Calculated properties

In3P2Sb (space group P3m1, trigonal), neutral native P interstitial, under +2% of biaxial strain in the (0001) plane ({111} on the underlying cubic axes), 24-atom cell; DFT (PBEsol); calculated HOMO-LUMO energy gap ΔEHL 0.000 eV
α-cristobalite GeO2 (space group P4_12_12, tetragonal); DFT (PBEsol); a 4.961 Å; c 7.166 Å; vs expt.: a = 4.99, c = 7.06 Å (α-cristobalite type)
Al2SbP (space group P-4m2); PET-OMAD-S (machine-learned potential); largest normal-mode wavenumber at the simulation cell's Brillouin-zone center 385.2 cm^-1; E_mix (ref. AlSb and AlP, both F-43m) 58.87 meV per atom
ScInN2 (space group R-3m), (10-10) surface, 3.8 Å film; r²SCAN+D3(BJ); conduction band minimum below the vacuum level 3.81 eV